When RbHgFe2Cl8 (C2/m) is calculated with HSE, the sizes of the largest moments within atomic spheres (Fe) is 3.89 μB, the sizes of the largest moments within atomic spheres (Hg) is 0.33 μB and the sizes of the largest moments within atomic spheres (Cl) is 0.15 μB.
When Fe4ZnGa11 (P2/m) is calculated with r²SCAN, the electrons per atom (filled shells, Fe 3d) is 7.0, the band centre from the valence band top (filled shells, Fe 3d) is -1.92 eV, the electrons per atom (filled shells, Zn 3d) is 9.9, the band centre from the valence band top (filled shells, Zn 3d) is -7.47 eV, the electrons per atom (filled shells, Ga 4s) is 1.2 and the band centre from the valence band top (filled shells, Ga 4s) is -6.28 eV.